At the HSE06 on r²SCAN geometries level, a Zn atom (bonded to 3 O; to 4 O without the defect; 2.28 Å from the defect) at an O vacancy (charge 0; the missing O was bonded to 2 Ga and 2 Zn; nearest metals Ga at 1.4 Å, Zn at 1.6 Å, Zn at 2.3 Å, Ga at 2.4 Å and Zn at 3.5 Å) in amorphous InGaZnO4 (remark: such values missed their lab check; a learned potential made the glass) shows a zinc-67 quadrupolar coupling C_Q of 50.2 MHz.